Calculated properties

| Compound | Space group | System | Functional | Remark | Result |
|---|---|---|---|---|---|
| F_i defect in amorphous In-Ga-Zn oxide, cation ratio In:Ga:Zn = 3:2:1 | - | averaged across sites | r2SCAN + transition-state theory | a learned potential made the glass; not checked against measurements; a lower hop is often missed; one hop doesn't show how mobile it is | log10 of the lowest-barrier hop's rate per second (charge -1, F moves to another place, at 100 °C) 0.3; log10 of the lowest-barrier hop's rate per second (charge -1, F moves to another place, at 250 °C) 3.9; log10 of the lowest-barrier hop's rate per second (charge -1, F moves to another place, at 400 °C) 5.9 |
| corundum (Al₂O₃) | - | interstitial copper atom adjacent to aluminum-site gallium, charge 0, spin 1/2, about C3 symmetry, nucleus: O with 4 Al at 1.81 to 1.99 Å, 4.33 Å from the atom with the most spin, mean of 3 alike | hybrid DFT (HSE06) | this charge is never the stable one; the sign means little, as η is near 1 | quadrupole coupling eQVzz/h of ¹⁷O -2.25 MHz; field-gradient asymmetry η 0.97 |
| amorphous gallium zinc oxide with an atomic Ga:Zn ratio of 1:2 | - | O atom (bonded to 5 Zn; to 4 Zn without the defect; 2.49 Å from the defect) at interstitial H (charge -1; as H on metal; nearest metals Zn at 1.6 Å, Zn at 1.7 Å, Zn at 2.0 Å, Zn at 2.7 Å and Zn at 3.4 Å) | DFT (r2SCAN) | not checked against measurements; a learned potential made the glass; usually not the lowest form at this charge; without the cell's charged background, about 0.2 eV higher per unit of positive charge; with the core hole its sign may differ | initial-state O 1s binding-energy shift (relative to its element's mean in the defect-free film) -0.60 eV; initial-state O 1s binding-energy shift (relative to the same atom without the defect) -0.60 eV |
| amorphous indium gallium oxide with an atomic In:Ga ratio of 1:1 | - | In atom (bonded to 6 O; 2.66 Å from the defect) at interstitial H (charge +1; as a hydroxyl; nearest metals In at 2.5 Å, In at 2.6 Å, In at 2.7 Å, Ga at 2.8 Å and Ga at 2.8 Å) | DFT (r2SCAN) | not checked against measurements; a learned potential made the glass; includes a lasting rearrangement of the glass; without the cell's charged background, about 0.2 eV higher per unit of positive charge; with the core hole its sign may differ | initial-state In 1s binding-energy shift (relative to its element's mean in the defect-free film) 0.30 eV; initial-state In 1s binding-energy shift (relative to the same atom without the defect) 0.09 eV |
| IrSi | Pnma, no. 62 | zinc impurity atoms dissolved, element-rich limits at μ_i = μ_i(pure element) or where a vacancy formation energy reaches zero, other compounds neglected | DFT (r2SCAN) | not checked against measurements | equilibrium activation energy of diffusion as an interstitial, from its most stable site (Ir-rich) 2.32 eV; equilibrium activation energy of diffusion as an interstitial, from its most stable site (Si-rich) 2.98 eV |
| hydroxylated α-cristobalite SiO₂(101) (single silanols, 4.9 OH/nm²) | - | loss peak (mostly the O-H stretch of hydrogen-bonded OH bonded to Si; the higher in wavenumber of 2 such) in the infrared difference spectrum (after less before, reacting groups only, field normal to the surface, 20 cm-1 line width) of the step Sn-O-H* + HfCl4 → Sn-O-HfCl3* + HCl (earlier: SnCl4 binds at O-H and loses Cl as HCl, then H2O replaces the grafted group's Cl with OH, releasing HCl (three times)), slab model with a cell area of 1.6 nm² | r2SCAN+rVV10 | such values missed their lab check in r2SCAN+rVV10; the product may have lower forms | harmonic wavenumber 3420 cm-1 |
| clean Cu(110) | - | reaction NH3 → NH2* + H* (dissociative adsorption), 1.08 nm² simulation cell | transition-state theory on rev-vdW-DF2//r2SCAN+rVV10 | r2SCAN+rVV10 missed its lab check on barriers | log10 of the rate of crossing the barrier in s⁻¹ (from the gas at 1 Torr, per free site, 200 °C) -2.7; log10 of the rate of crossing the barrier in s⁻¹ (from the gas at 1 Torr, per free site, 300 °C) -1.7; log10 of the rate of crossing the barrier in s⁻¹ (from the gas at 1 Torr, per free site, 400 °C) -1.0; log10 of the rate constant of crossing the barrier in s⁻¹ (from the adsorbed state, 100 °C) -5.0; log10 of the rate constant of crossing the barrier in s⁻¹ (from the adsorbed state, 200 °C) -1.5; log10 of the rate constant of crossing the barrier in s⁻¹ (from the adsorbed state, 300 °C) 0.9 |
| rutile GeO₂ | P4₂/mnm, no. 136 | germanium-site aluminum adjacent to germanium-site aluminum, charge 0, spin 1, about Cs symmetry, nucleus: O with 1 Al at 1.98 Å and 2 Ge at 1.98 to 2.04 Å, 2.86 Å from the atom with the most spin | hybrid DFT (HSE06) | - | isotropic ¹⁷O hyperfine coupling a -27.4 MHz; axial ¹⁷O hyperfine coupling b (A∥ = a + 2b) -62.4 MHz; quadrupole coupling eQVzz/h of ¹⁷O -11.7 MHz; field-gradient asymmetry η 0.31; net spin on the atom (in its Voronoi cell) 0.818 electrons; net s spin on the atom (in its PAW sphere) 0.013 electrons |
| a regular Si-O bond near the interface of SiO2 on relaxed Si0.25Ge0.75(001) | - | 2.1 Å into the amorphous SiO2 from interface 1, total charge 0, reaction: among the atoms of Si-O + H2, a step that breaks Si-O and H-H and forms Si-H and O-H | DFT (r2SCAN) | one path at one site in one model; not checked against measurements | energy of the initial state relative to the neutral site alone and H2 in the gas -0.01 eV; energy of the final state relative to the neutral site alone and H2 in the gas 1.90 eV |
| zinc-blende BN | - | boron-site titanium, total magnetization (μB): 1 for q = 0, 2 for q = -1 | HISS | such values missed their lab check | relaxation energy (charge 0, from the geometry of charge -1) 0.52 eV; Huang Rhys factor (charge 0, from the geometry of charge -1) 4.1; effective phonon energy (charge 0, along the 0/-1 configuration coordinate) 116 meV; relaxation energy (charge -1, from the geometry of charge 0) 0.52 eV; Huang Rhys factor (charge -1, from the geometry of charge 0) 4.1; effective phonon energy (charge -1, along the 0/-1 configuration coordinate) 116 meV |
| surface reaction HCOOH_ads → CHOH_ads + O_ads on Ir(111) with 7.8 × 10¹⁴ cm⁻² of preadsorbed Cl | - | periodic surface cell of 1.03 square nanometres | r2SCAN+rVV10//rev-vdW-DF2 | the same calculation in rev-vdW-DF2 missed its lab check on clean surfaces' barriers; the layer rearranges into a higher form than its reference, and a lower one may exist; the search may have missed a lower arrangement of the layer | activation barrier from the adsorbed reactant 1.60 eV; reverse activation barrier from the separately adsorbed products 1.00 eV; energy of the transition state relative to the gas-phase reactant 1.25 eV |
| reaction AlCl3* → AlCl2* + Cl* on Al-terminated θ-CuAl2(001) precovered with 2.2 acac per nm² | - | 1.83 nm² cell, acac: acetylacetonate | optB88-vdW//rev-vdW-DF2 | the same calculation in rev-vdW-DF2 missed its lab check on clean surfaces' barriers; the surface itself rearranges; the layer rearranges into a lower form than its reference; the saddle has no imaginary mode on a rigid slab; counts from the reactant's rearranged layer; the top may be too high, as its layer is in a higher form than the reactant's | activation barrier from the adsorbed reactant 0.45 eV |
| (CH3)3CNH2 adsorbed on Mo(110) precovered with 1.1 PhMe per nm² | - | periodic surface cell of 1.75 square nanometres | rev-vdW-DF2 | - | shortest bond from adsorbate N to surface Mo 2.33 Å; C-C bond length within the adsorbate 1.53 Å; C-N bond length within the adsorbate 1.51 Å |
| S at the (202̄1)[12̄10] symmetric tilt grain boundary in hcp Ru | - | on Ru sites, solute coverage 1.39 atoms/nm² | LAK + Landauer transport | the same calculation in r2SCAN missed its lab check on pure metals' clean boundaries; may not be converged | specific resistance added to the clean boundary's 0.064 fΩ m²; specific resistance 0.530 fΩ m²; mean electron reflection probability 44.4 %; Landauer conductance per area 0.8378 ×10¹⁵ S/m² |
| amorphous indium zinc oxide with an atomic In:Zn ratio of 2:1 | - | In atom (bonded to 6 O; 3.76 Å from the defect) at an O vacancy holding one H (charge -1; as H on metal; the missing O was bonded to 3 In; nearest metals In at 1.7 Å, In at 1.9 Å, In at 2.2 Å, In at 3.3 Å and In at 3.7 Å) | DFT (r2SCAN) | such values missed their lab check, which had only other elements; a learned potential made the glass; it may ionize in a larger cell; metals trap two of the electrons, and in HSE06 such forms are almost never as stable as charge +1; the sign means little, as η is near 1 | quadrupole coupling C_Q of ¹¹⁵In 179 MHz; field-gradient asymmetry η 0.99 |
| F2 adsorbed on hydroxylated monoclinic HfO2(001), with 7.6 bridging OH per nm² | - | coverage 0.95 per nm², intact | RPBE-D3//r2SCAN+rVV10 | not checked against measurements; at best metastable, as a reacted form is lower in r2SCAN+rVV10 | adsorption energy (negative if bound) -0.20 eV |
| B₂Zr | P6/mmm, no. 191 | vacancy-assisted rhodium migration, substitutional on the Zr site, paired with V_Zr | RPBE on r2SCAN geometries | the same calculation in r2SCAN missed its lab check; may not be converged with the cell's size | activation energy of diffusion at a fixed vacancy concentration 4.12 eV |
| gaseous RhCl(CO)2 | - | name: dicarbonylchlororhodium | binary-encounter-Bethe (BEB) theory on G0W0 levels//ωB97X-D3(BJ) | not checked against measurements | electron-impact ionization rate coefficient (Maxwellian electrons, kT = 2 eV) 4.3e-16 m³/s; electron-impact ionization rate coefficient (Maxwellian electrons, kT = 3 eV) 3.3e-15 m³/s; electron-impact ionization rate coefficient (Maxwellian electrons, kT = 5 eV) 2e-14 m³/s; electron-impact ionization rate coefficient (Maxwellian electrons, kT = 10 eV) 1e-13 m³/s |
| amorphous-phase Ru₂₄Ta₃₆N₄₀ | - | prepared by melt quenching, static atoms | r2SCAN + Kubo-Greenwood on PBEsol geometries | this method missed its lab check on glasses; the true value may be far higher, owing to localization; not fully relaxed; a learned potential made the glass | residual resistivity 371 μΩ cm |
| surfaceward diffusion of S at C49-TiSi₂(021) (Si termination) | - | axes a < c < b, 1.2 S atoms/nm², from its most stable site 2.37 to 4.73 Å deep to that up to 2.37 Å deep | rev-vdW-DF2 + harmonic transition-state theory | not checked against measurements; the real surface would probably be partly covered by its own adatoms; metastable, as a structure with a displaced host atom lies over 1 eV lower | log10 of the rate constant in s⁻¹ (200 °C) 2.2; log10 of the rate constant in s⁻¹ (300 °C) 4.1; log10 of the rate constant in s⁻¹ (400 °C) 5.4 |
| surface reaction SiH₃N(CH₃)₂* → SiH₂N(CH₃)₂* + H* on silicon-terminated tetragonal WSi₂(112) precovered with 4.8 CH₃/nm² | - | periodic surface cell of 1.24 square nanometres | rev-vdW-DF2 | the surface itself rearranges | Si-H distance in the transition state (breaking bond) 1.73 Å; magnitude of the transition state's imaginary frequency (rigid slab) 150 cm-1; net Bader charge on the adsorbate in the transition state -0.27 e; zero-point correction to the forward barrier -0.04 eV |
| monoclinic ZrO2 | P21/c | S on O's site, charge -1, spin 1/2, on the O site with 3 Zr at a mean 2.09 Å, about C1 symmetry, nucleus: O with 4 Zr at 2.14 to 2.23 Å, 2.17 Å from the atom with the most spin | PBEsol on HSE06 geometries | - | isotropic ¹⁷O hyperfine coupling a 1.87 MHz; axial ¹⁷O hyperfine coupling b (A∥ = a + 2b) -2.17 MHz; quadrupole coupling eQVzz/h of ¹⁷O -0.79 MHz; net spin on the atom (in its Voronoi cell) 0.030 electrons |
| free-standing (100) film of body-centred-tetragonal AlN, space group P42/mnm, 6 cation layers thick | - | indexed with a = 5.3 Å, b = 5.3 Å, c = 3.1 Å, (2×1) slab, each surface with 2 adsorbed H₂O per 33 Å² | PBEsol on r2SCAN+rVV10 geometries | the same calculation in r2SCAN+rVV10 missed its lab check | surface energy (mean of both faces, relative to the crystal and free H2O at 0 K) -0.86 J/m2; energy change from the bare film (per H2O taken up, negative if favorable) -2.606 eV |
| ordered Hf₀.₅Zr₀.₅O₂ | Pc, no. 7 | zirconium vacancy adjacent to hafnium-site tantalum, polar orthorhombic phase, Hf and Zr in alternate (001) planes, charge -3, atom: O with 1 Ta at 1.83 Å and 1 Hf at 2.09 Å, 1.8 Å from the defect | PBEsol ΔSCF on r2SCAN geometries | such values missed their lab check | core-level O 1s binding-energy shift (relative to the same site in the perfect crystal) -0.38 eV; core-level O 1s binding-energy shift (relative to the mean over O's sites in the perfect crystal) -0.61 eV |